MFM capacitor at V = 0 (film: Pca21 Hf0.5Zr0.5O2 (001), both electrodes: W (110)), 8-cation-layer monodomain film, cation-ordered, sharp interfaces, bcc W electrodes strained to the film lattice, 1/2 excess N per terminal cation at the top interface, P referenced to cubic fluorite and directed toward the top electrode
functional: r2SCAN+rVV10
remark: not checked against measurements
electric field across the film thickness (negative when opposing the polarisation): 2.3 MV/cm

a shorted capacitor of polar (Pca21) Hf0.5Zr0.5O2 (001) between O-ended RuO2(100) electrodes, 8 cation planes thick, ordered alloy, rutile RuO2 strained to fit the film, abrupt single-domain model, polarization counted from cubic fluorite, with 1 O added for each outermost cation at its top interface, polarized toward the top interface
functional: r2SCAN+rVV10
remark: not checked against measurements; carriers spilled into the film in r2SCAN+rVV10, so barriers and fields reflect a pinned band edge, not the interface
electric field across the film thickness (negative when opposing the polarisation): 8.6 MV/cm

MFM capacitor at V = 0 (film: Pca21 Hf0.5Zr0.5O2 (001), both electrodes: Ni (110)), 8 cation layers thick, ordered alloy, fcc Ni strained to match the film, abrupt interfaces, single domain, polarization relative to cubic fluorite
functional: LDA on r2SCAN+rVV10 geometries
remark: not checked against measurements
electric field across the film thickness (negative when opposing the polarisation): 5.0 MV/cm

short-circuited Pt(111)/Hf0.5Zr0.5O2(111)/Pt(111) capacitor with the film in the ferroelectric Pca2_1 phase, 6 cation planes thick, ordered alloy, fcc Pt strained to fit the film, abrupt single-domain model, polarization counted from cubic fluorite, with 1/2 H added for each outermost cation at its top interface, polarized toward the top interface
functional: r2SCAN+rVV10
remark: not checked against measurements; an electrode reconstructed
electric field across the film thickness (negative when opposing the polarisation): -1.6 MV/cm

wurtzite-phase Al0.67Sc0.33N(0001) layer between two molybdenum (110) contacts held at the same potential, 8 cation planes thick, ordered alloy with zigzag chains of the rarer cation, bcc Mo strained to fit the film, single domain, with 1/3 F added for each outermost cation at its top interface, polarized away from the top interface
functional: LDA on r2SCAN+rVV10 geometries
remark: not checked against measurements; an interface reacted
electric field across the film thickness (negative when opposing the polarisation): 1.5 MV/cm

shorted metal-ferroelectric-metal structure of Pca2_1 HfO2(001) with N-terminated HfN(111) as top and bottom electrodes, 8 cation layers thick, HfN (NaCl structure) strained to the film's in-plane lattice, single-domain state, abrupt interfaces, polarization zero at cubic fluorite
functional: RPBE on r2SCAN+rVV10 geometries
remark: not checked against measurements; the electrode is strained by up to 5.8%; an electrode reconstructed
electric field across the film thickness (negative when opposing the polarisation): 1.7 MV/cm

a shorted capacitor of polar (Pca21) HfO2 (001) between N-ended TiN(111) electrodes, 8 cation planes thick, rock-salt TiN strained to fit the film, abrupt single-domain model, polarization counted from cubic fluorite
functional: RPBE on r2SCAN+rVV10 geometries
remark: not checked against measurements; an electrode reconstructed
electric field across the film thickness (negative when opposing the polarisation): 10.5 MV/cm

shorted metal-ferroelectric-metal structure of Pca2_1 ZrO2(001) with Ti-terminated TiN(111) as top and bottom electrodes, 8 cation planes thick, rock-salt TiN strained to fit the film, abrupt single-domain model, polarization counted from cubic fluorite, with 1/2 O removed and 1/2 F added for each outermost cation at its top interface, polarized toward the top interface
functional: RPBE on r2SCAN+rVV10 geometries
remark: not checked against measurements
electric field across the film thickness (negative when opposing the polarisation): -0.8 MV/cm